Calculated properties

r2SCAN run on NiTi5Zr2Si8 [Pm], neutral Si vacancy (VSi) (site 1 of 8), calculated in a cell of 32 atoms finished: mean density of states in a window of roughly ±0.4 eV centred on EF = 0.546 states/eV per atom
HLE16 run on UCs2O4 [I4/mmm], Nb incorporated on the U sublattice (NbU), 1/5 substitution finished: total spin moment ms of the cell = 0.999 μB, largest local spin magnetic moment μ_spin = 0.217 μB
PBEsol run on Al8P5Bi3 [Pm] finished: θD from the mean sound velocity = 317.2 K
PET-OMat-S (machine-learned potential) run on NiCo5Rh (11-20) [R3m], 6.3 Å thick film finished: surface energy = 2.34 J/m^2